Simulation summary

| crystal | symmetry | case | method | remark | result |
|---|---|---|---|---|---|
| ordered Ge0.375Si0.625 | P2/m, no. 10 | P_Si center (site 3 of 5), 1 in 20 | HSE | - | theoretical largest energy gap near the Fermi level 0.454 eV; theoretical HOMO-LUMO energy gap ΔE_HL 0.000 eV |
| SrCaZn2O4 | Pmn21, no. 31 | - | GGA-PBEsol | - | energy relative to the composition-weighted average of SrZnO2 and CaZnO2 in their Pnma forms 13.01 meV atom⁻¹ |
| ThOHCl | R-3m, no. 166 | nanosheet, 2 layers | LDA | - | ionization energy 7.91 eV |
| beta-K2SO4-type barium orthosilicate | - | Sb_Si center, 1 in 4 | r2SCAN+D4 | doubtful: it includes the strain energy of another functional's geometry | energy of substitution 6.94 eV |
| Sc3CoAg2 | Cmmm, no. 65 | neutral Vac_Sc center (14-fold site), 36-atom cell, from the pure elements | LDA | doubtful: it includes the strain energy of another functional's geometry | formation enthalpy 2.07 eV |
| Zr2CuAs4 | P-4m2, no. 115 | neutral Zr_Cu center, 28-atom cell | r²SCAN | - | mean outward NN displacement Δr around the defect 0.140 Å; maximum atomic displacement in the host lattice 0.156 Å |
| ordered Si2Se0.75S0.25 | Cm, no. 8 | - | rev-vdW-DF2 | doubtful: it relaxed to a cell whose proportions differ from the given one's by over 8% | ΔH_f -0.18 eV atom⁻¹ |
| LaMnAl3 | Pm-3m, no. 221 | - | GGA-PBEsol | - | mean density of states in a window of roughly ±0.4 eV centred on E_F 0.385 states/eV per atom; Hill shear modulus 59.90 GPa; modulus of elasticity (Hill average) 147.6 GPa; elastic stiffness constant C11 241.6 GPa; elastic stiffness constant C12 17.08 GPa; elastic stiffness constant C44 38.25 GPa |